Computed values

| compound | symmetry | functional | net moment [μB per atom] |
|---|---|---|---|
| MgFeSb4O12 | No. 65 | r2SCAN+U | 0.00 |
| Ta2Mo2C3 | No. 166 | r2SCAN meta-GGA | 0.00 |